amorphous phase of WO₃, reaction W-O + NH3 → W-NH2 + H-O of one molecule with one W-O bond, reactant geometry with the molecule by one typical bond, r(W–O) = 1.93 Å, θ(W–O–W) = 109°, CN(attacked W) = 6 O, CN(leaving O) = 2 W; r2SCAN+rVV10 (remark: a learned potential made the glass; its cells are open ones, with large voids); separation between the W under attack and the departing O 1.91 Å; internuclear distance r between the attacked tungsten and the nitrogen of the attacking molecule 2.27 Å; r(N_mol···H_transferred) 1.02 Å; d(O_leaving–H_transferred) 2.30 Å